Simulation summary

The (100) surface of C54 TiGe2 (Fddd) (6.3 Å film) was studied in RPBE, where its mean density of states in a window of roughly ±0.2 eV centred on EF equals 0.878 states/eV per atom.
Within rigid-ion Morse (force field), MgZn4O5 (I-4) is found to have a bulk modulus of 145 GPa.